Computed values

* cubic ReO3, relaxed from Im-3: r2SCAN meta-GGA density of electronic states g(E) within roughly 0.4 eV on either side of the Fermi level 0.224 states/eV per atom, total-energy difference E − E_Pm-3m -8.99 meV per atom
* CsFe2SiAs (No. 107), spin polarization neglected: optB88-vdW density of electronic states g(E) within roughly 0.4 eV on either side of the Fermi level 1.020 states/eV per atom